DFT results

compound & symmetry & method & remark & result \\
\hline
C8H16I4O4U & P21/c & r2SCAN+rVV10 & - & calculated minimum vertical gap between the valence and conduction bands 1.08 eV; calculated electronic band gap E$_g$ with SOC included 0.91 eV \\
Ni5As & Cmmm & r²SCAN & - & lightness (L*) 85; a* (CIELAB colour) -1; CIELAB b* (+ yellow, − blue) 3; chroma in the CIE L*a*b* colour space 4 \\
Cu$_3$Co$_3$Te$_8$ & R$\bar{3}$m & r²SCAN & - & mean ε2 over 800–2500 nm (interband only, no Drude term) 24 \\
K2Na2Sm4Nb2O13 & C2/c & r²SCAN & 4f levels left out & pressure coefficient of the band gap dE_g/dP 14.6 meV/GPa; calculated ∂E$_g$/∂(ln V) -1.31 eV; calculated direct band gap deformation potential ∂E$_g$,dir/∂ln V -1.27 eV; hydrostatic bulk modulus 89.9 GPa \\